Simulation summary

atomic O adsorbed on bare α-quartz SiO2(0001), closed by siloxane bridges, coverage 0.70 per nm²
functional: ωB97M-V//r2SCAN+rVV10
remark: not checked against measurements
adsorption energy E_ads (negative = exothermic): -0.08 eV
E_ads (vs. ½ O₂): 2.60 eV